Calculations on the recoil ejection of Cl from the surface of initially bare Al(111), then modified (added Cl: 7.3 per nm²) (kick along the outward normal to the Cl atom, which has 1 Cl-Al bond to the surface and is outermost, 0.83 nm² cell at 0 K, one trajectory after a recoil of 6.661 eV) with r²SCAN molecular dynamics yield a force pulling the Cl back (at 9.02 fs) of 3.01 eV/Å, a force pulling the Cl back (at 19.54 fs) of 2.69 eV/Å, a force pulling the Cl back (at 32.09 fs) of 2.05 eV/Å, a force pulling the Cl back (at 44.57 fs) of 1.29 eV/Å, a force pulling the Cl back (at 62.09 fs) of 0.71 eV/Å and a force pulling the Cl back (at 78.56 fs) of 0.42 eV/Å.
Calculations on the recoil ejection of Cl from the surface of H-terminated Si(110) (one H per surface Si) after addition of 2.4 HCl per nm² (Cl atom 1.01 Å below the topmost atom, with 1 Cl-Si bond to the surface, 9.322 eV recoil along the outward surface normal, 1.25 nm² cell, 0 K, single trajectory) with r²SCAN molecular dynamics yield a force pulling the Cl back (at 61.87 fs) of 1.71 eV/Å, a force pulling the Cl back (at 74.31 fs) of 1.58 eV/Å, a force pulling the Cl back (at 89.17 fs) of 0.97 eV/Å, a force pulling the Cl back (at 106.77 fs) of 0.52 eV/Å and a force pulling the Cl back (at 126.57 fs) of 0.20 eV/Å.